rhombohedral InGaZnO4 in R3m
functional: PBEsol
remark: without LO-TO splitting
highest-frequency Γ mode without LO–TO splitting: 626 cm-1

tetragonal ordered Mg0.5Zn0.5Se0.25Te0.75 in P-4m2
functional: r2SCAN
remark: without LO-TO splitting
highest-frequency Γ mode without LO–TO splitting: 311 cm-1

hexagonal CuZnAs in P63mc, biaxially strained by +0.8% in the (11-20) plane
functional: r2SCAN
remark: without LO-TO splitting
highest-frequency Γ mode without LO–TO splitting: 229 cm-1

rhombohedral MgTi2C in R3m
functional: HSE06
remark: without LO-TO splitting
highest-frequency Γ mode without LO–TO splitting: 653 cm-1

rhombohedral CdB2SiO6 in R-3
functional: HSE06
remark: without LO-TO splitting
highest-frequency Γ mode without LO–TO splitting: 1281 cm-1

LaH2I in P-3m1, +1.8% shear strain between [11-20] and [0001]
functional: LDA
remark: without LO-TO splitting
highest-frequency Γ mode without LO–TO splitting: 1071 cm-1

monoclinic FrBr2 in C2/m
functional: PBEsol
remark: without LO-TO splitting
highest-frequency Γ mode without LO–TO splitting: 220 cm-1

hexagonal ZrAuAl in P63/mmc, under uniaxial strain of -3% in the [11-20] direction
functional: HSEsol
remark: without LO-TO splitting
highest-frequency Γ mode without LO–TO splitting: 367 cm-1